## t-ZrO₂ (100) slab in vacuum (P42/nmc, 8 cation layers), Miller indices refer to a 3.6 × 3.6 × 5.2 Å cell, 1 O per 37 Å² cell on each surface replaced by 2 F each
r²SCAN on r²SCAN+rVV10 geometries results
remark: not checked against measurements; it may have no barrier to the lower form; rough, as the bare film leaves this phase; only metastable
surface reaction energy for HF on the bare film, per O swapped for 2 F with H₂O eliminated (negative if downhill): -2.342 eV

## polar o-phase (Pca21) HfO₂ (100) film with 2 layers of metal ions and vacuum on both sides, top and bottom surfaces each losing 2 O per 25 Å² cell and gaining 2 F per O lost, polar direction c
r²SCAN on r²SCAN+rVV10 geometries results
remark: not checked against measurements; rough, as the bare film leaves this phase
surface reaction energy for HF on the bare film, per O swapped for 2 F with H₂O eliminated (negative if downhill): -2.136 eV